First-principles data

* monoclinic ordered In$_{0.5}$Al$_{0.5}$F$_3$ (#14): DFT-HSE06 calculated band gap 7.8 eV
* orthorhombic Mg$_2$NiO$_3$ (#71): r2SCAN+U calculated band gap 4.0 eV